RPBE run on Co in P6₃/mmc, interstitial fluorine at the prism-plane ⟨a⟩-type edge dislocation, b = 1/3⟨11-20⟩, ξ ∥ [0001], gliding on (11̄00), periodic images of the defect 8.2 Å apart along the line (remark: the same calculation in r2SCAN missed its lab check in other metals; an electronic state is unsure) finished: defect–dislocation binding energy, positive for attraction = 2.25 eV
DFT-PBEsol run on a single Ti adatom on bare tetragonal W2N(001), of the β-Mo2N type, unreacted with the surface (remark: the same calculation in r2SCAN+rVV10 missed its lab check; the surface is metastable, as it has a lower form) finished: energy released on adsorbing a free atom from vacuum (positive if exothermic) = 5.48 eV
RPBE on r2SCAN+rVV10 geometries run on one Au atom on free-standing monolayer 1H-WSe2 with two neighbouring Se vacancies in the upper face (remark: not checked against measurements) finished: ΔE‡ for downward passage through the sheet, relative to the landing site on the upper face = 4.40 eV, Eb(bottom→top) through the sheet, referenced to the landing site = 2.74 eV
r2SCAN+rVV10 on rev-vdW-DF2 geometries run on bare m-ZrO₂(1̄11) surface, ordered monolayer of the phosphonic acid C6H7O3P (R-PO(OH)2 → RPO3H* + H*, R = phenyl, H* on a surface anion), 4.51 molecules/nm², 2 per cell (remark: not checked against measurements) finished: reaction energy per molecule relative to the uncoated surface and gas-phase molecules (negative = favorable) = -3.09 eV
DD-PBE0 on HSE06 geometries run on bixbyite In2O3 in Ia-3, Y on In's site, charge +1, spin 1/2, on the In site with 6 O at a mean 2.19 Å, about C2 symmetry, nucleus: In with 6 O at 2.16 to 2.24 Å, 2.24 Å from the atom with the most spin, mean of 2 alike finished: e²Qq/h of ¹¹⁵In = 153 MHz, Voronoi atomic spin population ρ = -0.004 electrons
r2SCAN + one-dimensional multiphonon theory with HSE06 coupling run on zinc-blende SiGe in F4̄3m, Y substituting for Si (Y_Si), chemically ordered alloy, total spin moment of 1 μ_B in the 0 charge state and 0 μ_B in the -1 charge state (remark: from an extrapolated curve; near or past the s-wave limit, so it only shows fast capture; such values missed their lab check badly, and real capture can be far faster) finished: hole trapping cross-section at 300 K, direct multiphonon mechanism, trap charge -1 before capture = 1.5e-13 cm²
a collision-limit estimate on ωB97M-V//PBE0-D3(BJ) run on gas-phase reaction GaCl2(NiPr2) → GaCl2 + NiPr2 (remark: not checked against measurements) finished: upper limit of log10 k∞ (k∞ in s⁻¹) at 200 °C = -13.4, upper limit of log10 k∞ (k∞ in s⁻¹) at 300 °C = -7.6, upper limit of log10 k∞ (k∞ in s⁻¹) at 400 °C = -3.4
DFT (r2SCAN) run on Si substituting for Ti at the coincidence interface of C54 TiSi2(001) with Ta-terminated WC-type TaN(0001), most stable site, one antisite atom per 1.38 nm², matched at 7:19 surface cells, rotated by 4.2°, TaN strained by -1.2% and -1.8%, with a the shortest axis and c the longest (remark: an idealized interface, with no sites tried inside the TaN; the host has moments that may be an artifact) finished: nearest-neighbor Si-Si separation around the Si antisite = 2.33 Å, shortest Si-Ta bond length at the antisite atom = 2.74 Å, shortest Si-Ti bond length at the antisite atom = 2.86 Å, q_Bader(Si antisite) = -0.34 e, Voronoi volume at the Si antisite site = 16.7 Å³